DFT results

crystal, case, theory, remark, result
an O vacancy near the interface of amorphous SiO2 on β-Ga2O3(-201), "2.9 Å into the β-Ga2O3 from interface 1, at a site bonded to 4 Ga", HISS, one site in one model; a metastable level in HSE06; the same calculation in HSE06 missed its lab check, ε(+1/0) − E_VBM(β-Ga2O3) 3.17 eV; ε(0/-1) − E_VBM(β-Ga2O3) 5.06 eV
O monovacancy close to the am-Al2O3/beta-Ga2O3(-201) heterointerface, 0.7 Å into the amorphous Al2O3 from interface 2, HSE06, one site in one model; a metastable level; a lower structure may be missing; this method missed its lab check, ε(+2/+1) − E_VBM(β-Ga2O3) 3.85 eV